First-principles data

Compound & Space group & Theory & Result \\
\hline
InNb$_{4}$Ta & C2/m & DFT (r2SCAN) & ratio of absorption cross-section to particle volume for a small sphere suspended in water at wavelengths of 400 to 700 nm 13 μm²/μm³; ratio of absorption cross-section to particle volume for a small sphere suspended in water at wavelengths of 700 to 1350 nm 4.3 μm²/μm³ \\
Cl$_{6}$CuHgLi$_{2}$ & P1 & DFT (r2SCAN) & V/N 21.9 Å³ per atom \\
Cu$_{2}$IrO$_{6}$ & Pnnm & DFT (r2SCAN) & main component V$_{zz}$ of the EFG tensor at Cu -9.58 ×10²¹ V/m²; asymmetry parameter η of the Cu EFG tensor 0.00; absolute value of eQV_zz/h at the copper nucleus 50.9 MHz; highest nuclear quadrupole resonance frequency of copper 25.5 MHz \\
Rb2NpW3O12 & R-3m & r2SCAN+U & number of 5d electrons per tungsten atom in filled states 2.9; tungsten 5d band centre (filled states only, valence band top at zero) -5.58 eV; number of 2p electrons per oxygen atom in filled states 4.8; oxygen 2p band centre (filled states only, valence band top at zero) -3.69 eV \\